| crystal | case | theory | remark | result |
|---|---|---|---|---|
| tetragonal CaZnF4(101) contacted by hexagonal Pt2B(0001) | - | r2SCAN+rVV10 with HSE06 band edges | this method failed a lab check: a barrier's change between two metals on one substrate | barrier height ΦBn 3.15 eV; barrier height ΦBp 4.67 eV |
| C49-TiSi2 on Si(110), with Pd segregated at the interface | - | r2SCAN with HSE06 band edges | this method failed its lab check | barrier height ΦBn 0.54 eV; barrier height ΦBp 0.58 eV |
| Ta5Sb4 on Si(001) | - | r2SCAN with HSE06 band edges | this method failed its lab check | barrier height ΦBn 0.45 eV; barrier height ΦBp 0.67 eV |
| InGaAs2/a-Ta0.7Si0.3O2.35 interface | - | r2SCAN with hybrid band edges | a learned potential made the glass; this method failed its lab check | conduction band offset ΔEc (positive if lower in InGaAs2) 2.303 eV; valence band offset ΔEv (positive if lower in Ta0.7Si0.3O2.35) 3.362 eV |
| NiSi on CdZnTe2(001) | - | r2SCAN with HSE06 band edges | this method failed a lab check: a barrier's change between two contacts on one III–V crystal; this method failed a lab check: a barrier's change between two nitrides or other such compounds on Si or Ge | barrier height ΦBn 0.89 eV; barrier height ΦBp 0.59 eV |
| Tl on Ge(001) | - | r2SCAN with HSE06 band edges | - | barrier height ΦBn 0.71 eV; barrier height ΦBp -0.05 eV |
| HfSi2 on ZnO(10-10) | - | r2SCAN with HSE06 band edges | this method failed its lab check | barrier height ΦBn -0.44 eV; barrier height ΦBp 2.94 eV |
| HfMo2 on Si(001) | - | r2SCAN with HSE06 band edges | this method failed its lab check | barrier height ΦBn 0.24 eV; barrier height ΦBp 0.88 eV |
| HfO2(110) [Pca2_1] contacted by hexagonal AlB2(10-11) | - | r2SCAN+rVV10 with HSE06 band edges | this method failed a lab check: a barrier's change between two metals on one substrate | barrier height ΦBn 1.54 eV; barrier height ΦBp 4.50 eV |
| SiGe/a-Ga0.7Ta0.3O1.54N0.17 interface | - | r2SCAN with hybrid band edges | a learned potential made the glass; this method failed its lab check | conduction band offset ΔEc (positive if lower in SiGe) 0.481 eV; valence band offset ΔEv (positive if lower in Ga0.7Ta0.3O1.54N0.17) 3.615 eV |
| TaB2 on β-Ga2O3(001) | - | r2SCAN with HSE06 band edges | this method failed its lab check | barrier height ΦBn 0.28 eV; barrier height ΦBp 3.91 eV |
| Ti2Ga on H-terminated diamond(111) | - | r2SCAN with HSE06 band edges | this method failed its lab check | barrier height ΦBn 4.64 eV; barrier height ΦBp 0.66 eV |
| HfGe on 4H-SiC(0001) | - | r2SCAN with HSE06 band edges | this method failed its lab check | barrier height ΦBn 1.11 eV; barrier height ΦBp 2.02 eV |
| NiSb on Si(001) | - | r2SCAN with HSE06 band edges | this method failed its lab check | barrier height ΦBn 0.52 eV; barrier height ΦBp 0.60 eV |
| tetragonal BaHI(001) contacted by tetragonal Ti5Si4(001) | - | r2SCAN+rVV10 with HSE06 band edges | this method failed a lab check: a barrier's change between two metals on one substrate | barrier height ΦBn 1.31 eV; barrier height ΦBp 2.18 eV |
| C-doped CoSi2/Si(001) interface with a half-filled Co plane (C on Si site) | 1.69×10¹⁴ per cm² | r2SCAN | another sort of site lies lower; a lone dopant may differ; an idealized interface; this method failed its lab check | electron injection barrier at the contact 0.59 eV; hole barrier height 0.19 eV |
| CoAl(110) coating on KBr(110) (rock salt structure) | - | r2SCAN+rVV10 with HSE06 band edges | - | barrier height ΦBn 2.29 eV |
| NbGe2 on Ge(110) | - | r2SCAN with HSE06 band edges | - | barrier height ΦBn 0.60 eV; barrier height ΦBp 0.05 eV |
| TiN on AlGaSb2(001) | - | r2SCAN with HSE06 band edges | this method failed a lab check: a barrier's change between two contacts on one III–V crystal; this method failed a lab check: a barrier's change between two nitrides or other such compounds on Si or Ge | barrier height ΦBn 0.16 eV; barrier height ΦBp 0.69 eV |
| Na(110) coating on ZrSiO4(100) (zircon structure) | - | r2SCAN+rVV10 with HSE06 band edges | - | barrier height ΦBn 1.02 eV |
| W(111) contact to 1L-GeS | - | r2SCAN+rVV10 with HSE06 band edges | the sheet didn't stay whole; this method failed a lab check: a barrier's change between two contacts, against spectra | barrier height ΦBn 1.163 eV; barrier height ΦBp 1.237 eV |
| Ti3Cu4 on ZnSe(001) | - | r2SCAN with HSE06 band edges | this method failed its lab check | barrier height ΦBn 1.08 eV; barrier height ΦBp 1.21 eV |
| tetragonal BaTiO3(100) contacted by cubic ZrRh3(100) | - | r2SCAN+rVV10 with HSE06 band edges | this method failed a lab check: a barrier's change between two metals on one substrate | barrier height ΦBn 0.22 eV; barrier height ΦBp 3.06 eV |
| substitutional B on the Ge/Si site at the CoSi2(001)/Si0.5Ge0.5(001) interface | 1.62×10¹⁴ per cm² | r2SCAN | another sort of site lies lower; the Fermi level reaches a band edge; an idealized interface; this method failed its lab check | electron injection barrier at the contact 0.65 eV; hole barrier height -0.05 eV |